DFT results

ferroelectric orthorhombic hafnia, $\mathrm{Y_{Hf}}$–$\mathrm{F_{O}}$, charge +1, spin 1/2, on the O site with 3 Hf at a mean 2.10 Å, about C1 symmetry, nucleus: Hf with 7 O at 2.03 to 2.28 Å, 4.54 Å from the atom with the most spin by r²SCAN on HSE06 geometries (remark: the electron may be partly the host's own) → net spin on the atom (in its Voronoi cell) 0.000 electrons
β-silicon nitride (P6$_3$/m, hexagonal), $\mathrm{Rh_{i}}$ center, charge 0, spin 1/2, about C1 symmetry, nucleus: Si with 4 N at 1.73 to 1.75 Å, 2.72 Å from the atom with the most spin by HSE → net spin on the atom (in its Voronoi cell) -0.003 electrons, net p spin on the atom (in its PAW sphere) -0.002 electrons
wurtzite aluminum nitride (P6$_3$mc, hexagonal), $\mathrm{Hf_{Al}}$–$\mathrm{Ca_{Al}}$, charge -1, spin 1/2, about C1 symmetry, nucleus: Hf with 5 N at 2.01 to 2.89 Å, part of the defect and with the most spin by PBEsol on HSE06 geometries → net spin on the atom (in its Voronoi cell) 0.258 electrons
monoclinic ZrO2 (P21/c), Ta on Zr's site next to a vacancy of O, charge 0, spin 1/2, on the O site with 4 Zr at a mean 2.21 Å, about C1 symmetry, nucleus: Zr with 7 O at 2.04 to 2.27 Å, 3.58 Å from the atom with the most spin by r²SCAN on HSE06 geometries → net spin on the atom (in its Voronoi cell) 0.006 electrons
wurtzite gallium nitride, $\mathrm{P_{N}}$–$\mathrm{Li_{Ga}}$, charge -1, spin 1/2, about C3v symmetry, nucleus: P with 3 Ga at 2.24 Å and 1 Li at 2.37 Å, part of the defect and with the most spin by r²SCAN on HSE06 geometries → net spin on the atom (in its Voronoi cell) 0.474 electrons
diamond cubic Si (Fd-3m), Sn on Si's site next to interstitial Co, charge +1, spin 1, about C2v symmetry, nucleus: Si with 4 Si at 2.36 to 2.39 Å and 1 Co at 2.70 Å, 2.7 Å from the atom with the most spin by r²SCAN on HSE06 geometries → net spin on the atom (in its Voronoi cell) -0.010 electrons
diamond-cubic Ge (Fd-3m), C on Ge's site next to a vacancy of Ge, at the measured lattice, charge -1, spin 1/2, about Cs symmetry, nucleus: Ge with 4 Ge at 2.44 to 2.48 Å, 3.55 Å from the atom with the most spin by HSE (remark: sensitive to the k-mesh) → net spin on the atom (in its Voronoi cell) 0.043 electrons, net s spin on the atom (in its PAW sphere) 0.004 electrons, net p spin on the atom (in its PAW sphere) 0.025 electrons
4H-SiC (P63mc), Cl on C's site next to vanadium (V, which isn't a vacancy) on Si's site, 4H polytype, charge +2, spin 1, on the quasi-cubic site of C and the quasi-cubic site of Si, about C3v symmetry, nucleus: C with 3 Si at 1.84 to 1.85 Å and 1 V at 1.98 Å, 1.98 Å from the atom with the most spin, mean of 3 alike by r²SCAN on HSE06 geometries → net spin on the atom (in its Voronoi cell) 0.006 electrons
α-quartz GeO2 (P3121), Y on Ge's site next to interstitial H, charge +1, spin 1/2, about C1 symmetry, nucleus: Y with 7 O at 2.01 to 3.03 Å, part of the defect, 3.03 Å from the atom with the most spin by PBEsol on HSE06 geometries (remark: a lower, rearranged state exists) → net spin on the atom (in its Voronoi cell) -0.003 electrons
beta-gallium(III) oxide, $\mathrm{Pt_{Ga}}$ center, charge 0, spin 1/2, on the Ga site with 6 O at a mean 2.00 Å, about C1 symmetry, nucleus: Ga with 6 O at 1.94 to 2.06 Å, 3.1 Å from the atom with the most spin by r²SCAN on HSE06 geometries → net spin on the atom (in its Voronoi cell) -0.001 electrons
ordered Hf$_{0.5}$Zr$_{0.5}$O$_2$ (Pc, monoclinic), $\mathrm{W_{Hf}}$ center, polar orthorhombic phase, Hf and Zr in alternate (001) planes, charge -2, spin 1, about C1 symmetry, nucleus: Hf with 7 O at 2.06 to 2.24 Å, 3.29 Å from the atom with the most spin by HSE (remark: this charge is never the stable one) → net spin on the atom (in its Voronoi cell) 0.020 electrons, net d spin on the atom (in its PAW sphere) 0.016 electrons
cubic diamond (carbon), $\mathrm{Mo_{C}}$ center, charge -1, spin 1/2, about D2d symmetry, nucleus: C with 4 C at 1.52 to 1.54 Å, 5.06 Å from the atom with the most spin, mean of 4 alike by r²SCAN on HSE06 geometries → net spin on the atom (in its Voronoi cell) 0.001 electrons
hexagonal lanthana (P$\bar{3}$m1, trigonal), $\mathrm{Sr_{La}}$–$\mathrm{Hf_{La}}$, charge +1, spin 1/2, about C1 symmetry, nucleus: La with 7 O at 2.33 to 2.75 Å, 2.66 Å from the atom with the most spin by DD-PBE0 on HSE06 geometries (remark: a lower, rearranged state exists) → net spin on the atom (in its Voronoi cell) 0.008 electrons
zinc-blende Si$_{0.5}$Ge$_{0.5}$ (F$\bar{4}$3m, cubic), $\mathrm{Fe_{Si}}$ center, an ordered alloy, charge -1, spin 5/2, about Td symmetry, nucleus: Ge with 4 Si at 2.39 to 2.40 Å, 6.06 Å from the atom with the most spin, mean of 12 alike by r²SCAN on HSE06 geometries (remark: the ground state is unsure) → net spin on the atom (in its Voronoi cell) 0.018 electrons
α-quartz SiO2 (P3221), Ga on Si's site next to Zr on Si's site, charge 0, spin 1/2, about C1 symmetry, nucleus: Si with 4 O at 1.60 to 1.62 Å, 4.84 Å from the atom with the most spin by r²SCAN on HSE06 geometries (remark: HSE06, which gave the structure, may spread the hole too far) → net spin on the atom (in its Voronoi cell) 0.000 electrons
zinc-blende gallium arsenide (F$\bar{4}$3m, cubic), $\mathrm{Au_{Ga}}$ center, charge +1, spin 3/2, about C3v symmetry, nucleus: As with 4 Ga at 2.45 to 2.46 Å, 6.21 Å from the atom with the most spin, mean of 3 alike by DD-PBE0 on HSE06 geometries (remark: the ground state is unsure) → net spin on the atom (in its Voronoi cell) 0.036 electrons
α-aluminum oxide (R$\bar{3}$c, rhombohedral), $\mathrm{Ta_{i}}$ center, charge -1, spin 1, about C1 symmetry, nucleus: Ta with 5 O at 2.14 to 2.23 Å and 2 Al at 2.34 Å, part of the defect and with the most spin by DD-PBE0 on HSE06 geometries (remark: this charge is never the stable one; the ground state is unsure) → net spin on the atom (in its Voronoi cell) 1.238 electrons
rutile SnO2 (P42/mnm), In on Sn's site next to Sb on Sn's site, charge +1, spin 1/2, about Cs symmetry, nucleus: Sn with 6 O at 2.07 to 2.08 Å, 3.7 Å from the atom with the most spin by r²SCAN on HSE06 geometries → net spin on the atom (in its Voronoi cell) -0.001 electrons
cubic yttria, $\mathrm{Sn_{Y}}$ center, charge 0, spin 1/2, on the Y site with 6 O at a mean 2.28 Å, about S6 symmetry, nucleus: Sn with 6 O at 2.27 to 2.28 Å, part of the defect and with the most spin by r²SCAN on HSE06 geometries (remark: this charge is never the stable one) → net spin on the atom (in its Voronoi cell) 0.331 electrons
anatase TiO2 (I41/amd), Ni on Ti's site, charge -2, spin 1, about D2d symmetry, nucleus: Ti with 6 O at 1.83 to 2.00 Å, 3.74 Å from the atom with the most spin, mean of 4 alike by DD-PBE0 on HSE06 geometries → net spin on the atom (in its Voronoi cell) 0.016 electrons
B4 zinc oxide, $\mathrm{Mn_{Zn}}$ center, charge 0, spin 5/2, about C3v symmetry, nucleus: Mn with 4 O at 2.03 to 2.04 Å, part of the defect and with the most spin by HSE → net spin on the atom (in its Voronoi cell) 4.629 electrons, net s spin on the atom (in its PAW sphere) 0.023 electrons, net p spin on the atom (in its PAW sphere) 0.051 electrons, net d spin on the atom (in its PAW sphere) 4.429 electrons
zinc-blende gallium phosphide (F$\bar{4}$3m, cubic), $\mathrm{Au_{Ga}}$ center, charge +1, spin 3/2, about Td symmetry, nucleus: Au with 4 P at 2.42 Å, part of the defect and with the most spin by HSE (remark: the ground state is unsure) → net spin on the atom (in its Voronoi cell) 0.497 electrons, net s spin on the atom (in its PAW sphere) -0.017 electrons, net p spin on the atom (in its PAW sphere) 0.147 electrons, net d spin on the atom (in its PAW sphere) 0.276 electrons
zircon-type hafnium silicate, $\mathrm{P_{Si}}$–$\mathrm{P_{Si}}$, charge -1, spin 1/2, about C1 symmetry, nucleus: Hf with 8 O at 2.11 to 2.34 Å, 3.78 Å from the atom with the most spin by r²SCAN on HSE06 geometries (remark: this charge is never the stable one) → net spin on the atom (in its Voronoi cell) 0.022 electrons